Calculated properties

| Crystal | System | Method | Remark | Isotropic ⁵⁹Co hyperfine coupling a [MHz] | Axial ⁵⁹Co hyperfine coupling b (A∥ = a + 2b) [MHz] |
|---|---|---|---|---|---|
| wurtzite aluminum nitride | Co_Al, charge -1, spin 3/2, about C3v symmetry, nucleus: Co with 4 N at 2.02 to 2.03 Å, part of the defect and with the most spin | PBEsol on HSE06 geometries | transition-metal guests' couplings missed their lab check; the orbital term is left out, and may be large | -91.5 | -4.74 |